DFT results

formula; space group; system; theory; remark; pair binding energy (positive when binding is favorable) [eV]
ruthenium metal; P63/mmc; B-N interstitial pair, 96-site supercell, 2.49 Å apart, sharing 3 host neighbours, B beside 6 Ru, N beside 6 Ru; r2SCAN; "not checked against measurements; may not be converged with the cell's size"; -0.310